We ran SevenNet-l3i5+D3(BJ) (machine-learned potential) on monoclinic InAlSe₃ in Cm, No. 8 and found that its min. optical phonon freq. at Γ (imag. as negative) is 34.40 cm⁻¹.
We ran WC on trigonal Al₃P₂As in P3m1, No. 156 and found that its min. optical phonon freq. at Γ (imag. as negative) is 74.91 cm⁻¹.
When rhombohedral BiGaSeTe₂ in R3m, No. 160 is calculated with PET-OMat-S+D3(BJ) (machine-learned potential), the min. optical phonon freq. at Γ (imag. as negative) is 27.14 cm⁻¹.
When Mg2SiO4 in Fd-3m is calculated with r2SCAN+D4, the min. optical phonon freq. at Γ (imag. as negative) is 209.4 cm⁻¹.
We ran PET-MAD-S 1.6+D3(BJ) (machine-learned potential) on CuAlTe2 in P3m1 (+0.5% biaxial strain in the (0001) plane) and found that its min. optical phonon freq. at Γ (imag. as negative) is 42.61 cm⁻¹.
We ran PBE on SnGe2Si3N8 in Pm (-2% uniaxial strain along [001]) and found that its min. optical phonon freq. at Γ (imag. as negative) is 88.45 cm⁻¹, its average high-frequency dielectric constant is 4.979 and its n_∞ (orientational average) is 2.231.
We ran PBE on a two-dimensional crystal of WMoSe₄ and found that its min. optical phonon freq. at Γ (imag. as negative) is 99.89 cm⁻¹.
We ran spline MEAM (force field) on R8 Si in R-3 (-2% biaxial strain in the (0001) plane) (remark: doubtful: this method may have relaxed the cell to another structure than the given one) and found that its min. optical phonon freq. at Γ (imag. as negative) is 267.3 cm⁻¹.
When cubic antiperovskite Ca3GeO in Pm-3m is calculated with PET-MAD-S 1.6 (machine-learned potential), the min. optical phonon freq. at Γ (imag. as negative) is 118.2 cm⁻¹.
When tetragonal rutile VO₂ is calculated with PBE, the min. optical phonon freq. at Γ (imag. as negative) is -254.9 cm⁻¹.
When rhombohedral PdCoSe₂ in R-3m, No. 166 is calculated with PET-OMat-S (machine-learned potential), the min. optical phonon freq. at Γ (imag. as negative) is 71.09 cm⁻¹.
When rhombohedral Nb₄MoCN₄ in R3m, No. 160 is calculated with PET-OMat-S (machine-learned potential), the min. optical phonon freq. at Γ (imag. as negative) is 78.88 cm⁻¹.
We ran GFN1-xTB (tight binding) on TaTi3C4 in P-43m and found that its min. optical phonon freq. at Γ (imag. as negative) is 112.0 cm⁻¹.
When tetragonal GaAlSb₂ in P-4m2, No. 115 (-2% (001) biaxial strain) is calculated with RPBE, the min. optical phonon freq. at Γ (imag. as negative) is 60.79 cm⁻¹.
We ran PBEsol on cubic RuCu₂ in Fm-3m, No. 225 and found that its min. optical phonon freq. at Γ (imag. as negative) is 174.6 cm⁻¹.
In experiments on unstrained InPS4 (I-4), the refractive index is 2.4253 (at 508.6 nm, in the basal plane). We ran PBE on tetragonal InPS₄ in I-4, No. 82 (+3% uniaxial strain parallel to [100]) and found that its min. optical phonon freq. at Γ (imag. as negative) is 74.45 cm⁻¹, its average high-frequency dielectric constant is 5.275 and its n_∞ (orientational average) is 2.297.
When a two-dimensional crystal of TaS₂ (+4% in-plane biaxial strain) is calculated with PBEsol, the min. optical phonon freq. at Γ (imag. as negative) is 201.6 cm⁻¹.
We ran PET-OMat-S (machine-learned potential) on orthorhombic Fe₂ZrWO₈ in Amm2, No. 38 (remark: not the ground state) and found that its min. optical phonon freq. at Γ (imag. as negative) is 90.30 cm⁻¹.
When trigonal InAl₅N₅P in P3m1, No. 156 is calculated with PET-OMAD-S (machine-learned potential), the min. optical phonon freq. at Γ (imag. as negative) is -25.78 cm⁻¹.
When a sheet of GaS is calculated with PET-OMAD-S (machine-learned potential), the min. optical phonon freq. at Γ (imag. as negative) is 66.02 cm⁻¹.
We ran GFN1-xTB (tight binding) on rhombohedral In₂PAs in R3m, No. 160 and found that its min. optical phonon freq. at Γ (imag. as negative) is 28.84 cm⁻¹.
When trigonal Al₂NP in P3m1, No. 156 (-2.25% (10-10) biaxial strain) is calculated with MACE-MPA-0 (machine-learned potential), the min. optical phonon freq. at Γ (imag. as negative) is 159.1 cm⁻¹.
We ran rigid-ion Morse (force field) on BaCaTi2O6 in I4mm (remark: doubtful: it relaxed to a cell whose proportions differ from the given one's by over 8%) and found that its min. optical phonon freq. at Γ (imag. as negative) is 45.27 cm⁻¹.
When trigonal ZrTe₂ in P-3m1, No. 164 (same cell size and shape as RhTe₂) is calculated with vdW-DF (remark: doubtful: it relaxed to a cell whose proportions differ from the given one's by over 8%), the min. optical phonon freq. at Γ (imag. as negative) is 127.6 cm⁻¹.
When cubic MgTlH₃ in Pm-3m, No. 221 is calculated with PBE, the min. optical phonon freq. at Γ (imag. as negative) is 77.33 cm⁻¹ and the average high-frequency dielectric constant is 7.027.
When Ti2MnOs in Fm-3m (at 4.5 GPa) is calculated with SevenNet-0 (machine-learned potential), the min. optical phonon freq. at Γ (imag. as negative) is 116.3 cm⁻¹.
We ran r2SCAN on hexagonal VNbC₂ in P-6m2, No. 187 (-3% (0001) biaxial strain) and found that its min. optical phonon freq. at Γ (imag. as negative) is 202.2 cm⁻¹.
We ran PBE on Mg3ZrSn2O9 in P-3m1 and found that its min. optical phonon freq. at Γ (imag. as negative) is -254.7 cm⁻¹.
We ran PBE on TiSiC2 in P3m1 and found that its min. optical phonon freq. at Γ (imag. as negative) is 89.94 cm⁻¹.
We ran MACE-MPA-0 (machine-learned potential) on tetragonal Hf₂Si₂SeS in P4mm, No. 99 (+0.5% uniaxial strain parallel to [001]) and found that its min. optical phonon freq. at Γ (imag. as negative) is 91.79 cm⁻¹.
When orthorhombic BiNbSe₄ in Cmmm, No. 65 is calculated with PET-MAD-S 1.6 (machine-learned potential), the min. optical phonon freq. at Γ (imag. as negative) is -117.0 cm⁻¹.
We ran PBEsol on trigonal Cr₃TaCN₃ in P3m1, No. 156 and found that its min. optical phonon freq. at Γ (imag. as negative) is 148.4 cm⁻¹.